formula; space group; theory; result
hexagonal In3IrMg3; P63/mmc; r²SCAN; "average atomic basin volume of magnesium from Bader analysis 6.6 Å³; average atomic basin volume of iridium from Bader analysis 40.5 Å³; average atomic basin volume of indium from Bader analysis 28.2 Å³"
rhombohedral Co2CuLa; R3m; r²SCAN; "average atomic basin volume of lanthanum from Bader analysis 23.2 Å³; average atomic basin volume of cobalt from Bader analysis 16.4 Å³; average atomic basin volume of copper from Bader analysis 16.3 Å³"